According to DFT (PBEsol), Ta$_4$Ti$_4$W$_3$ (C2/m, No. 12) has an atomic volume of 16.6 A^3/atom.
According to DFT (PBEsol), YZrCu2Ga2 (P-6m2) has a density of states within about 0.2 eV of the Fermi energy of 0.745 states/eV per atom, a G$_{VRH}$ of 59.11 GPa, a Young's modulus (Voigt–Reuss–Hill average) of 149.3 GPa, a second-order elastic constant C$_{11}$ of 212.1 GPa, a second-order elastic constant C$_{12}$ of 64.75 GPa and a second-order elastic constant C$_{13}$ of 72.80 GPa.
At the DFT-LDA level, a neutral Ta vacancy (site 1 of 2) in a sheet of Ta2W2MoS10 (30-atom cell) shows an E$_{vac}$ − E$_F$ of 6.02 eV.
According to r²SCAN+D4, a neutral vacancy on the N sublattice (VN) (next to 2 Al) in Al$_2$InN$_3$ (Imm2, No. 44) (54-atom simulation cell, with respect to the elemental phases) has a ΔE$_f$ of 3.58 eV.
At the r²SCAN+rVV10 level, a neutral vacancy on the Zn sublattice (VZn) (site 1 of 2) in CdMg$_3$S$_6$Zn$_2$ (R3m, No. 160) (48-atom simulation cell, with respect to the elemental phases) (remark: doubtful: it includes the strain energy of another functional's geometry) shows a ΔE$_f$ of 4.68 eV.
According to evGW@r²SCAN, Cs$_2$PdS$_2$ (Immm, No. 71) has a calculated largest spacing between adjacent energy levels near the Fermi level of 2.826 eV and a calculated energy separation between the highest filled and lowest empty states of 2.826 eV.
At the r2SCAN meta-GGA level, a substitutional Pb impurity at the La site in lanthanum chromium oxide (LaCrO₃) (R3̄c) (1 in every 8 substituted) shows a lattice parameter a of 5.520 Å, a c lattice constant of 13.30 Å, a mean dopant–neighbour distance over the 9 closest atoms of 2.727 Å and a relative variation of the volume per atom of -0.391 %.
At the r2SCAN meta-GGA level, NbSnTa (I4mm, No. 107) shows a lattice parameter a of 3.546 Å, a c lattice constant of 9.091 Å, a ρ of 11.41 g/cm3, an avg. NN distance r$_{NN}$ of 2.898 Å and a minimum interatomic distance of 2.866 Å.
At the DFT-LDA level, the (110) surface of CaSc2Pt3 (P4/mmm) (9.2 Å film) shows an E$_{vac}$ − E$_F$ of 3.21 eV.
According to optB86b-vdW, Zn substituting for Al (next to 2 Co and 6 Ru) in Ru2CoAl3 (Fmmm) (1 in 12) (remark: doubtful: it includes the strain energy of another functional's geometry) has an energy of substitution of 1.61 eV.
At the rVV10 level, P substituting for S (site 2 of 3) in NbW3S3Se5 (Pm) (1 in 6) shows an energy of substitution of 1.68 eV.
At the DFT-LDA level, Al on the Hg site (AlHg) in Ag$_2$HgI$_4$ (P$\bar{4}$2m, No. 111) (substituted fraction x = 1/4) shows an energy of substitution of 0.15 eV.